Simulation summary

We ran PBE0-D3(BJ)//ωB97X-D3(BJ) on the reactant complex of the gas-phase reaction Al(CH3CH(CH3)O)(CH3)2 + cyclo[NHSiH2NHSiH2] → Al(NHSiH2NHSiH2OCH(CH3)2)(CH3)2 (singlet; second reactant: a molecular model of a silazane ring of two Si; surface modeled: silicon nitride) (remark: not checked against measurements; a structure keeps a stray imaginary mode) and found that its enthalpy at 298 K relative to the separated reactants is -94.4 kJ/mol.
When the Al–Ni complex (Al_Si–Ni_i) in diamond cubic Si (ground-state structure at each charge state q) is calculated with DD-r2SCAN, the relaxation volume (charge -1, Fermi level at the valence band top) is 9.1 Å³, the relaxation volume (charge -1, Fermi level at the conduction band bottom) is 11.8 Å³, the slope of the formation energy with tensile biaxial strain in the (001) plane (charge -1, Fermi level at the valence band top, minimum over orientations) is -75 meV/%, the slope of the formation energy with tensile biaxial strain in the (001) plane (charge -1, Fermi level at the valence band top, maximum over orientations) is -63 meV/%, the slope of the formation energy with tensile strain under uniaxial stress along [110] (charge -1, Fermi level at the valence band top, minimum over orientations) is -47 meV/% and the slope of the formation energy with tensile strain under uniaxial stress along [110] (charge -1, Fermi level at the valence band top, maximum over orientations) is -12 meV/%.
When F on O's site in HfO2 (Pca21) (charge 0, spin 1/2, on the O site with 3 Hf at a mean 2.10 Å, about C1 symmetry, nucleus: Hf with 7 O at 2.06 to 2.22 Å, 3.38 Å from the atom with the most spin) is calculated with PBEsol on HSE06 geometries (remark: this charge is never the stable one; the electron may be partly the host's own), the net spin on the atom (in its Voronoi cell) is 0.027 electrons.
When the Hf–O complex (Hf_Si–O_i) in alpha-quartz SiO2 (in the q = -2 charge state) is calculated with r2SCAN, the Bader charge of O (one atom 2.9 Å from the defect's centre) is -1.47 e, the Bader charge of O (mean over 2 atoms 3.1 Å from the defect's centre) is -1.47 e, the Bader charge of Si (one atom 3.1 Å from the defect's centre) is 3.19 e, the Bader charge of O (one atom 3.2 Å from the defect's centre) is -1.60 e, the Bader charge of O (one atom 3.8 Å from the defect's centre) is -1.61 e and the Bader charge of O (one atom 4.4 Å from the defect's centre) is -1.51 e.
We ran a collision-limit estimate on PBE0-D3(BJ) on the gas-phase reaction WF2(OH)4 → WF(OH)4 + F (remark: not checked against measurements) and found that its log10 of an upper bound on the high-pressure rate constant in s⁻¹ (200 °C) is -32.0, its log10 of an upper bound on the high-pressure rate constant in s⁻¹ (300 °C) is -23.5 and its log10 of an upper bound on the high-pressure rate constant in s⁻¹ (400 °C) is -17.6.
When rutile-type TiO2 with 1 substitutional Ga on the Ti sublattice and 1 interstitial H per 16-formula-unit cell (lowest-energy configuration found, zero stress, space group P1) is calculated with PBEsol (remark: not checked against measurements; the rutile cell can't hold a distortion that may lower it), the lowest zone-center optical phonon (49-atom cell, no LO-TO splitting) is 44 cm-1 and the highest zone-center optical phonon (49-atom cell, no LO-TO splitting) is 3280 cm-1.
When perovskite CaTiO3 with 2 Al for Ti and 1 O vacancy in 8 formula units (lowest arrangement found, stress-free, space group P1) is calculated with r2SCAN+rVV10 (remark: not checked against measurements), the largest displacement of O from its ideal site is 0.49 Å.
We ran r2SCAN on a Ga atom (neighbours O at 1.84, 1.85 and 1.91 Å; H at 1.62 Å; nearest metal Zn at 2.69 Å; 1.62 Å from the defect) at an O vacancy holding one H (charge +1; as H on metal; the missing O was bonded to 2 Ga and 1 Zn; nearest metals Ga at 1.8 Å, Zn at 1.9 Å, Ga at 2.6 Å, Ga at 2.7 Å and Ga at 3.7 Å) in amorphous multicomponent oxide with In, Ga and Zn cations in a mole ratio of 2:1:1 (remark: not checked against measurements; a learned potential made the glass; without the cell's charged background, about 0.2 eV higher per unit of positive charge; with the core hole its sign may differ) and found that its initial-state Ga 1s binding-energy shift (relative to its element's mean in the defect-free film) is 0.38 eV and its initial-state Ga 1s binding-energy shift (relative to the same atom without the defect) is 0.28 eV.
We ran r2SCAN+SOC + Boltzmann transport on CaAg (#63) (remark: the same calculation in r2SCAN missed its lab check) and found that its phonon-limited resistivity at 673 K (along a) is 32.2 μΩ cm, its phonon-limited resistivity at 673 K (along b) is 29.8 μΩ cm, its phonon-limited resistivity at 673 K (along c) is 16.0 μΩ cm and its phonon-limited resistivity at 673 K (averaged over directions) is 23.6 μΩ cm.
When hexagonal WC (#187) is calculated with RPBE//rev-vdW-DF2 (remark: not checked against measurements), the formation energy is -0.1 eV/atom. Measurements on WC (P-6m2) find a formation enthalpy of -9.67 kcal/mol, or -0.21 eV/atom (α, 298.15 K).
We ran r2SCAN on antifluorite Ir2P (remark: not checked against measurements; the lattice has imaginary phonons at 295 K in one or more functionals) and found that its squared Drude plasma energy is 63.0 eV².
When diffusion of Ti-site W via Ti vacancies in α-Ti (#194) (path: the lowest for long-range travel within one plane) is calculated with PBEsol (remark: a rival form or path lies close; this method missed its lab check), the migration volume (positive if pressure raises the barrier) is -1.9 Å³, the slope of the migration barrier with tensile biaxial strain in the (001) plane is -15 meV/%, the slope of the migration barrier with tensile strain under uniaxial stress along [100] (minimum over orientations) is -64 meV/% and the slope of the migration barrier with tensile strain under uniaxial stress along [100] (maximum over orientations) is 67 meV/%.